Calculated properties

filled skutterudite NdFe4P12 by r2SCAN+rVV10 → ρ 5.23 g cm⁻³, energy above the lowest-energy combination of other phases 6 meV per atom, electronic DOS g(E_F) 0.37 per eV per atom
Sr23CuSn4O32 (P2/m, No. 10) by r2SCANh → ρ 4.99 g cm⁻³, energy above the lowest-energy combination of other phases 68 meV per atom